Simulation summary

Calculations on a Ga atom (neighbours O at 1.82, 1.82, 1.83 and 1.95 Å; nearest metal In at 3.08 Å) in amorphous In-Ga oxide (In:Ga = 2:1) (defect-free, quenched sample 2) with LAK ΔSCF on r2SCAN geometries (remark: not checked against measurements; a learned potential made the glass) yield a ΔEB(Ga 2p) with respect to the pristine-film Ga average of -0.04 eV.
Calculations on the reaction SiMe3(NMe2) → SiMe3* + NMe2* (dissociative adsorption) on bare wurtzite ZnO(10-10) (1.34 nm² cell) with r2SCAN+rVV10 (remark: this method missed its lab check on barriers) yield a ΔE‡ (from the adsorbed state) of 0.68 eV and a TS energy vs. separated reactants of -1.00 eV.